Simulation summary

TaGe in P2_13
functional: r2SCAN
width of the energy window where the principal components of Re ε differ in sign: 0.00 eV
metric chroma (C*): 4
L* colour parameter: 75
a*: -1
color coordinate b*: 4
minimum principal-axis plasma energy ħω_p,min: 4.35 eV

Ag25Bi3O18 in P-3
functional: r²SCAN+rVV10
density: 8.38 g/cm3
energy relative to competing phases: -6 meV per atom
crystal binding energy relative to isolated atoms: 3.37 eV per atom

CdRuO4 in P2/c
functional: r2SCAN
r2SCAN BTE mean free path Λ50 at 50% thermal conductivity accumulation at 300 K: 4.6 nm
fractional four-phonon contribution to the inverse lifetime of heat-carrying phonons at 300 K from Boltzmann transport theory at the r2SCAN level: 8.0 %

Rb4CdBr6 in R-3c
functional: r2SCAN
magnetic moment: 0.00 μB/atom